r2SCAN+U gives Ni5O6 (space group C2/m) a free path beyond which half of the heat is carried at 300 K by the Boltzmann equation in r2SCAN+U of 48.5 nm and a share of the heat-carrying phonons' scattering that is by four-phonon collisions at 300 K by the Boltzmann equation in r2SCAN+U of 4.2 %.